Calculated properties

Task: estimate the PBEsol at r2SCAN's lattice result for antisite Si on the C sublattice next to a vanadium dopant on a Si site in 4H-SiC (4H polytype, charge 0, Cs but nearly C3v symmetry, atom: the defect's Si, with 3 Si and 1 V as neighbours).
Answer: ω_E (stiffest axis, all other atoms clamped) 462 cm⁻¹